Calculated properties

r²SCAN+SOC run on Y3PdHg2 (No. 164) finished: E_form = -0.75 eV per atom
PET-OMat-S (machine-learned potential) run on Mg2AgZn3 (No. 166) finished: second-order elastic constant C44 = 34.76 GPa, Poisson's ratio (Voigt–Reuss–Hill average) = 0.278, longitudinal acoustic velocity (polycrystalline average) = 4.513 km/s, polycrystalline transverse sound velocity = 2.501 km/s, Debye temperature (elastic) = 320.7 K
r²SCAN-L run on Au2AgGa (No. 139) finished: average volume per atom = 17.6 Å³ per atom
rVV10 run on Sn3SiS4Te4 (No. 1) finished: average volume per atom = 31.9 Å³ per atom